The (11-20) facet of Mn-Fe-Ni compound MnFeNi2 (R3m) (4.9 Å slab) was studied in PBEsol (remark: doubtful), where its nearest-neighbor distance averaged over all atoms equals 2.364 angstrom, its film thickness measured between the outermost atomic centers equals 3.727 angstrom and its shortest nearest-neighbor distance equals 2.350 angstrom. Within r2SCAN, the (010) facet of barium ruthenium germanide (BaRu2Ge2) (Fddd) (15.7 Å slab) is found to have a nearest-neighbor distance averaged over all atoms of 2.584 angstrom, a film thickness measured between the outermost atomic centers of 14.38 angstrom and a shortest nearest-neighbor distance of 2.347 angstrom. The (110) facet of Mn-Fe-Pt-Ni compound MnFe2Pt2Ni (P4/mmm) (7.6 Å slab) was studied in PBEsol (remark: not the ground state), where its nearest-neighbor distance averaged over all atoms equals 2.505 angstrom, its film thickness measured between the outermost atomic centers equals 6.399 angstrom and its shortest nearest-neighbor distance equals 2.368 angstrom. The (001) facet of Rh-Sn compound RhSn4 (I41/acd) (5.8 Å slab) was studied in r2SCAN, where its nearest-neighbor distance averaged over all atoms equals 2.734 angstrom, its film thickness measured between the outermost atomic centers equals 2.866 angstrom and its shortest nearest-neighbor distance equals 2.734 angstrom. Within r2SCAN, the (10-10) facet of La-Ir-Al compound LaIrAl (P-62m) (6.1 Å slab) is found to have a nearest-neighbor distance averaged over all atoms of 2.724 angstrom, a film thickness measured between the outermost atomic centers of 5.017 angstrom and a shortest nearest-neighbor distance of 2.563 angstrom. the Na2AgAsS4 (100) surface (I-4) (7.0 Å slab) was studied in HSE06, where its nearest-neighbor distance averaged over all atoms equals 2.369 angstrom, its film thickness measured between the outermost atomic centers equals 6.292 angstrom and its shortest nearest-neighbor distance equals 2.132 angstrom. Within r2SCAN, the (10-10) facet of magnesium iridium antimonide (Mg2Ir3Sb) (P-3m1) (11.5 Å slab) is found to have a nearest-neighbor distance averaged over all atoms of 2.603 angstrom, a film thickness measured between the outermost atomic centers of 10.40 angstrom and a shortest nearest-neighbor distance of 2.482 angstrom. Within r2SCAN, the (10-10) surface of YSc2Al6 (P6/mmm) (6.7 Å film) is found to have a nearest-neighbor distance averaged over all atoms of 2.764 angstrom, a film thickness measured between the outermost atomic centers of 4.767 angstrom and a shortest nearest-neighbor distance of 2.568 angstrom. the CdZn4Se4Te (100) surface (I-4m2) (6.2 Å slab) was studied in r2SCAN, where its nearest-neighbor distance averaged over all atoms equals 2.460 angstrom, its film thickness measured between the outermost atomic centers equals 4.665 angstrom and its shortest nearest-neighbor distance equals 2.409 angstrom. Within r2SCAN, the (0001) facet of Ta-W compound Ta2W (P-3m1) (8.5 Å slab) is found to have a nearest-neighbor distance averaged over all atoms of 2.712 angstrom, a film thickness measured between the outermost atomic centers of 7.096 angstrom and a shortest nearest-neighbor distance of 2.686 angstrom. Within PBEsol, a slab model of the (11-20) surface of cesium potassium gold arsenide (Cs3K2AuAs2) (~9 Å thick, indexed on the ordered crystal's axes, outermost Au replaced by Ag) is found to have a nearest-neighbor distance averaged over all atoms of 3.040 angstrom, a height difference Δz between the highest and lowest atoms of 6.507 angstrom and a dNN between a substituted site and the rest of the film of 2.516 angstrom. the GaBP2 (11-20) surface (P3m1) (7.0 Å slab) was studied in HSE06, where its nearest-neighbor distance averaged over all atoms equals 2.061 angstrom, its film thickness measured between the outermost atomic centers equals 6.403 angstrom and its shortest nearest-neighbor distance equals 1.855 angstrom. Within PBEsol, a slab model of the (010) surface of Sc-Au compound ScAu5 (ca. 8 Å thick, outermost gold exchanged for copper) is found to have a nearest-neighbor distance averaged over all atoms of 2.550 angstrom, a height difference Δz between the highest and lowest atoms of 5.724 angstrom and a dNN between a substituted site and the rest of the film of 2.541 angstrom. The (010) surface of MoRu3Ni2 (Amm2) (6.7 Å film) was studied in PBEsol, where its nearest-neighbor distance averaged over all atoms equals 2.488 angstrom, its film thickness measured between the outermost atomic centers equals 5.213 angstrom and its shortest nearest-neighbor distance equals 2.362 angstrom. The (001) surface of Hf2O (Pnnm) (7.9 Å film) was studied in r2SCAN, where its nearest-neighbor distance averaged over all atoms equals 2.177 angstrom, its film thickness measured between the outermost atomic centers equals 6.075 angstrom and its shortest nearest-neighbor distance equals 2.117 angstrom. Within r2SCAN+D3(BJ), a 2D slab of Sn4PtS8Se2 (Cm) (N = 2 layers) is found to have a nearest-neighbor distance averaged over all atoms of 2.524 angstrom, a height difference Δz between the highest and lowest atoms of 9.322 angstrom and a mean spacing of neighbouring layers of 5.977 angstrom.